amorphous In-Ga-Zn oxide (In:Ga:Zn = 1:2:1), Ga atom (bonded to 4 O; 3.70 Å from the defect) at interstitial H (charge -1; as a hydroxyl; nearest metals Ga at 2.4 Å, Zn at 2.5 Å, Zn at 2.5 Å, In at 2.6 Å and Ga at 2.8 Å) by LAK on r2SCAN geometries (remark: such values missed their lab check; a learned potential made the glass; metals trap two of the electrons, and in HSE06 such forms are almost never as stable as charge +1) -> ⁷¹Ga quadrupolar coupling constant C_Q -16.0 MHz
In-Ga-Zn oxide (amorphous, 2:3:1 metal atomic ratio), Ga atom (bonded to 4 O; 3.56 Å from the defect) at an O vacancy (charge 0; the missing O was bonded to 1 In and 2 Ga; nearest metals In at 1.4 Å, Ga at 2.0 Å, Ga at 2.5 Å, Zn at 3.5 Å and Ga at 3.5 Å) by LAK on r2SCAN geometries (remark: such values missed their lab check; a learned potential made the glass) -> ⁷¹Ga quadrupolar coupling constant C_Q 7.5 MHz